Simulation summary

monoclinic Nb10NaO18 (space group P2_1/c) by r2SCAN => hole mass along an axis tilted 20° from [101] 8.9 m₀, hole mass along an axis tilted 4° from [10−1] 12 m₀, mh* (∥ b) 16 m₀
tetragonal PuCa2NaF8 (space group I4/mmm) by r2SCAN+U => Pu 6d electron count per atom (filled states) 0.9, mean energy of the filled plutonium 6d states measured from the valence band edge -6.27 eV, Pu 5f electron count per atom (filled states) 5.2, mean energy of the filled plutonium 5f states measured from the valence band edge -0.59 eV, F 2p electron count per atom (filled states) 5.7, mean energy of the filled fluorine 2p states measured from the valence band edge -5.46 eV
tetragonal RuNiTa2 (space group I4/mmm) by r2SCAN => Ni quadrupolar coupling magnitude 2.78 MHz, highest Ni NQR frequency 1.39 MHz, EFG Vzz (Ru) -0.55 ×10²¹ V/m², Ru quadrupolar asymmetry parameter ηQ 0.00, Ru quadrupolar coupling magnitude 6.14 MHz, highest Ru NQR frequency 1.84 MHz
monoclinic CuRh2Ba6 (space group C2/m) by r2SCAN+rVV10 => Ba 5p electron count per atom (filled states) 6.0, Ba 5p-band center vs. EF (occupied states) -13.93 eV, Rh 4d electron count per atom (filled states) 9.1, Rh 4d-band center vs. EF (occupied states) -1.69 eV, Cu 3d electron count per atom (filled states) 9.9, Cu 3d-band center vs. EF (occupied states) -2.98 eV